Simulation summary

Formula, System, Functional, ⁶⁹Ga quadrupole coupling constant [MHz], Voronoi spin population of the atom [electrons]
hexagonal gallium nitride, "mercury incorporated on the gallium sublattice (Hg_Ga), charge +1, spin 1, about Cs symmetry, nucleus: Ga with 4 N at 1.93 to 1.95 Å, 1.95 Å from the atom with the most spin, mean of 3 alike", PBEsol on HSE06 geometries, 10.3, 0.000
monoclinic gallium oxide, "osmium incorporated on the gallium sublattice (Os_Ga), charge +1, spin 1, on the Ga site with 6 O at a mean 2.00 Å, about Cs symmetry, nucleus: Ga with 6 O at 1.92 to 2.09 Å, 3.11 Å from the atom with the most spin, mean of 2 alike", DD-PBE0 on HSE06 geometries, 10.5, -0.002